| compound | system | theory | remark | defect formation energy at the electrode Fermi level, referenced to N2 and O2 molecules [eV] |
|---|---|---|---|---|
| N_O in an amorphous HfO2/amorphous SiO2 stack between TiN(001) electrodes with 1.7 excess O per nm² | 9.2 Å from the electrode's outer plane at interface 2 (with the amorphous SiO2) and 1.6 Å from the boundary between the oxides, in the amorphous SiO2, at a site bonded to 2 Si, 8.6×10¹³ per cm² | HSE | one site in one model; includes a wider rearrangement of the stack; a lone defect's would differ; not checked against measurements | 2.06 |